Calculated properties

monoclinic WMn8Ni9Al18 (No. 12) by DFT-r2SCAN → maximum magnetic moment on an individual atom 3.13 μ_B, magnetisation μ0M 0.60 T, magnitude of the spin polarisation of the Fermi-level density of states 2 %, FM stabilisation energy against the most favourable competing order 4 meV per magnetic atom
tetragonal ScCoPO (No. 129) by DFT-r2SCAN (remark: the magnetic order is undecided) → maximum magnetic moment on an individual atom 0.46 μ_B, magnetisation μ0M 0.10 T, magnitude of the spin polarisation of the Fermi-level density of states 39 %, FM stabilisation energy against the most favourable competing order 0.0 meV per magnetic atom
triclinic Ca3La2Ag3CrF18 (No. 1) by DFT-r2SCAN (remark: the magnetic order is undecided) → maximum magnetic moment on an individual atom 2.39 μ_B, magnetisation μ0M 0.10 T, FM stabilisation energy against the most favourable competing order 0.0 meV per magnetic atom
LuCrO4 (I41/amd) by r2SCANh → maximum magnetic moment on an individual atom 0.79 μ_B, magnetisation μ0M 0.15 T, FM stabilisation energy against the most favourable competing order 3 meV per magnetic atom
monoclinic Y2GaCrO6 (No. 14) by DFT-r2SCAN → maximum magnetic moment on an individual atom 2.39 μ_B, magnetisation μ0M 0.32 T, FM stabilisation energy against the most favourable competing order 1 meV per magnetic atom
orthorhombic Ba2CuF6 (No. 64) by r2SCAN+U+rVV10 (remark: the magnetic order is undecided) → maximum magnetic moment on an individual atom 0.79 μ_B, magnetisation μ0M 0.09 T, FM stabilisation energy against the most favourable competing order 0.0 meV per magnetic atom
orthorhombic EuMn2O5 (No. 55) by DFT-r2SCAN (remark: the magnetic order is undecided) → maximum magnetic moment on an individual atom 6.10 μ_B, magnetisation μ0M 0.91 T, magnitude of the spin polarisation of the Fermi-level density of states 100 %, FM stabilisation energy against the most favourable competing order -15 meV per magnetic atom
La15Ni8O32 (Cm) by DFT-r2SCAN (remark: the magnetic order is undecided) → maximum magnetic moment on an individual atom 1.48 μ_B, magnetisation μ0M 0.14 T, magnitude of the spin polarisation of the Fermi-level density of states 100 %, FM stabilisation energy against the most favourable competing order -8 meV per magnetic atom